First-principles data

compound  method  remark  energy barrier measured from the isolated adsorbed reactants [eV]
the reaction MoHF4* + H* → MoF4* + H2* on Mo(110)  rev-vdW-DF2  this method missed its lab check; only an estimate, as no saddle converged  1.78